Task: estimate the PBEsol result for a single Au adatom on 3% biaxially tensile-strained Ru(0001) (remark: not checked against measurements).
Answer: lowest hopping diffusion barrier 0.130 eV

Task: estimate the PBEsol ΔSCF on r2SCAN+rVV10 geometries result for a C atom (in C5H5Mn; bonded to H, 2 C and Mn; one of 5 alike) of the adsorbed product of the step Si-H* + MnCp2 → Si-Mn(C5H5)* + CpH on H/Si(100)-(2×1) (1 ML, one H per dimer atom) (at a coverage of 0.85/nm²) (remark: its lab check passed, but had no case like this; the product may have lower forms).
Answer: EB(C 1s) (adsorbate-free surface E_vac = 0, calibrated to one experimental line) 289.74 eV